When the reaction CO* → C* + O* on Ru/Si-terminated CsCl-type RuSi(110) precovered with 6.2 CO per nm² (lateral cell area: 0.97 nm²) is calculated with rev-vdW-DF2 (remark: not checked against measurements), the ΔE_rxn (species adsorbed separately) is 0.44 eV. When the etch step ClF3(g) → ClF (near the surface, with no covalent bond to it) + 2 F (each on 1 Ti), with the surface's O-O formed, and Ti-O parted (ClF3 breaking its Cl-F bond) on bare anatase TiO2(001) (1.28 nm² cell) is calculated with r²SCAN+rVV10 (remark: not checked against measurements; other bonds change too; the surface is metastable, as it has a lower form), the product energy with respect to the separated reactants is -3.23 eV. We ran rev-vdW-DF2 on the reaction N2H4* → 2 NH2* on Ir(111) precovered with 1.9 hfac per nm² (1.61 nm² cell, hfac: hexafluoroacetylacetonate) (remark: not checked against measurements; the layer rearranges into a higher form than its reference, and a lower one may exist) and found that its ΔE_rxn (species adsorbed separately) is -0.75 eV. When the reaction La-O + NH3 → La-NH2 + H-O of one molecule with one La-O bond in amorphous La2O3 (lowest found in a search over such bonds) is calculated with r²SCAN on r²SCAN+rVV10 geometries (remark: the same calculation in r2SCAN+rVV10 missed its lab check on reaction energies; a learned potential made the glass; the search is unsure in glasses with a metal; the attacked bond doesn't fully break), the E(product) − E(empty glass) − E(free molecule) is -0.63 eV. When the reaction C2H2* → 2 CH* on Rh(100) is calculated with optB88-vdW//rev-vdW-DF2 (remark: not checked against measurements), the ΔE_rxn (species adsorbed separately) is -0.41 eV. We ran RPBE//r²SCAN+rVV10 on the reaction N-H* + N-Si(NH2)3* → (N)2Si(NH2)2* + NH3 (condensation; following N-H* + SiCl4 → N-SiCl3* + HCl and then N-SiCl3* + NH3 → N-SiCl2(NH2)* + HCl and then N-SiCl2(NH2)* + NH3 → N-SiCl(NH2)2* + HCl and then N-SiCl(NH2)2* + NH3 → N-Si(NH2)3* + HCl; the grafted Si is bonded to one NH of the surface) on β-Si3N4(0001) with 6.0 NH2 and 6.0 NH per nm² (1.50 nm² cell) (remark: not checked against measurements; the by-product is still bonded) and found that its reaction energy with the products still adsorbed is 2.24 eV. We ran RPBE//rev-vdW-DF2 on cyclo[C(CH3)(SiH2)CHCHCHCH]* dissociating to (MeCp)* + SiH2* on the silicon-terminated HfSi(210) surface (axes b < c < a) (remark: not checked against measurements) and found that its ΔE_rxn (species adsorbed separately) is -1.07 eV. We ran PBE0-D3(BJ) on r²SCAN+rVV10 geometries on the reaction Si-Si + H2 → Si-H + H-Si of one molecule with one Si-Si bond in silicon-rich amorphous SiN:H network in which H makes up 13% of the atoms (Si52N56H16 cell) (lowest among the bonds of this kind examined) (remark: the same calculation in r2SCAN+rVV10 missed its lab check on reaction energies; the glass is a bond-switching model) and found that its E(product) − E(empty glass) − E(free molecule) is -0.60 eV.